Computed values

According to r2SCAN, non-crystalline Te0.38Se0.35Ge0.21Sn0.06 (remark: a learned potential made the glass) has a static relative permittivity of 18.4.